{"formula": "WFePt2", "sg": "I4/mmm, no. 139", "xc": "r²SCAN", "shear modulus of elasticity [GPa]": 115, "Young's modulus (Y) [GPa]": 301}
{"formula": "In2RuVO8", "sg": "P2/c, no. 13", "xc": "r²SCAN", "shear modulus of elasticity [GPa]": 67, "Young's modulus (Y) [GPa]": 179}
{"formula": "Ti3VFe4Sb4", "sg": "I-42m, no. 121", "xc": "r²SCAN", "shear modulus of elasticity [GPa]": 63, "Young's modulus (Y) [GPa]": 156}
{"formula": "Ti3Nb2Fe3Ru2Sb5", "sg": "Imm2, no. 44", "xc": "GGA-PBEsol", "shear modulus of elasticity [GPa]": 57, "Young's modulus (Y) [GPa]": 152}
{"formula": "BeMnO2", "sg": "Pna2_1, no. 33", "xc": "r²SCAN+U", "shear modulus of elasticity [GPa]": 70, "Young's modulus (Y) [GPa]": 183}
{"formula": "MgZr8Pb3C6", "sg": "P6_3/mcm, no. 193", "xc": "r²SCAN", "shear modulus of elasticity [GPa]": 87, "Young's modulus (Y) [GPa]": 216}
{"formula": "CaScAlSiO6", "sg": "P21/c", "xc": "r²SCAN", "shear modulus of elasticity [GPa]": 66, "Young's modulus (Y) [GPa]": 167}
{"formula": "germanium monophosphide (GeP)", "sg": "Fm-3m, no. 225", "xc": "r²SCAN+rVV10", "shear modulus of elasticity [GPa]": 71, "Young's modulus (Y) [GPa]": 172}
{"formula": "Nb2VS9", "sg": "P2_1/m, no. 11", "xc": "r²SCAN+D4", "shear modulus of elasticity [GPa]": 26, "Young's modulus (Y) [GPa]": 64}
{"formula": "TaV2O6", "sg": "Pc, no. 7", "xc": "r²SCAN+U", "shear modulus of elasticity [GPa]": 111, "Young's modulus (Y) [GPa]": 286}
{"formula": "SrCa3Cr4O8", "sg": "P4/mmm, no. 123", "xc": "r²SCAN+U", "shear modulus of elasticity [GPa]": 82, "Young's modulus (Y) [GPa]": 203}
{"formula": "Ti6N", "sg": "R-3", "xc": "r²SCAN", "shear modulus of elasticity [GPa]": 55, "Young's modulus (Y) [GPa]": 146}